Calculated properties

| compound | system | functional | remark | log10 of the desorption rate constant in s⁻¹ (200 °C) | log10 of the desorption rate constant in s⁻¹ (300 °C) | log10 of the desorption rate constant in s⁻¹ (400 °C) |
|---|---|---|---|---|---|---|
| HI adsorbate on TaSi2(10-12), Si-terminated | - | detailed balance with unit sticking on rev-vdW-DF2 | this method missed its lab check on binding energies | 11.4 | 11.9 | 12.3 |
| atomic I adsorbed on Ni/Si-terminated NiSi(010) (axes b < a < c) | - | detailed balance with unit sticking on optB88-vdW//rev-vdW-DF2 | the same calculation in rev-vdW-DF2 missed its lab check on binding energies | -14.0 | -9.2 | -5.8 |
| cod adsorbed on Cu(111) | cod: 1,5-cyclooctadiene | detailed balance with unit sticking on rev-vdW-DF2 | this method missed its lab check on binding energies | 9.3 | 10.5 | 11.3 |
| CH3CH2CH2CH3/MoSi2(10-11) (hexagonal phase, Si termination) | - | detailed balance with unit sticking on optB88-vdW//rev-vdW-DF2 | the same calculation in rev-vdW-DF2 missed its lab check on binding energies | 10.4 | 11.1 | 11.6 |
| SiClF3 adsorbed on Si-terminated C49-TiSi2(021) (axes a < c < b) | - | detailed balance with unit sticking on r2SCAN+rVV10//rev-vdW-DF2 | the same calculation in rev-vdW-DF2 missed its lab check on binding energies | 13.4 | 13.7 | 13.9 |
| Al(CH3)I2 adsorbate on Al3Ti(110), Al-terminated | - | detailed balance with unit sticking on optB88-vdW//rev-vdW-DF2 | the same calculation in rev-vdW-DF2 missed its lab check on binding energies; some starts fell apart, so it may be short-lived | -3.0 | 0.5 | 2.9 |
| Al(EtCp) adsorbed on Al/Ni-terminated NiAl(110) | - | detailed balance with unit sticking on RPBE//rev-vdW-DF2 | the same calculation in rev-vdW-DF2 missed its lab check on binding energies | 1.0 | 3.9 | 5.9 |
| RuO3 adsorbed on Ru(0001) | - | detailed balance with unit sticking on rev-vdW-DF2 | this method missed its lab check on binding energies | -33.4 | -24.4 | -18.1 |
| NH3 adsorbed on Al/Co-terminated CoAl(110) | - | detailed balance with unit sticking on r2SCAN+rVV10//rev-vdW-DF2 | the same calculation in rev-vdW-DF2 missed its lab check on binding energies; the slab's lower magnetic state isn't used | 4.6 | 6.5 | 7.7 |
| HF adsorbed on Si-terminated CoSi2(111) | - | detailed balance with unit sticking on rev-vdW-DF2 | this method missed its lab check on binding energies | 11.8 | 12.0 | 12.2 |
| CH3F adsorbate on NiSi2(111), Si-terminated | - | detailed balance with unit sticking on r2SCAN+rVV10//rev-vdW-DF2 | the same calculation in rev-vdW-DF2 missed its lab check on binding energies | 12.3 | 12.5 | 12.5 |
| HF on Rh(111) | - | detailed balance with unit sticking on optB88-vdW//rev-vdW-DF2 | the same calculation in rev-vdW-DF2 missed its lab check on binding energies | 11.4 | 11.6 | 11.8 |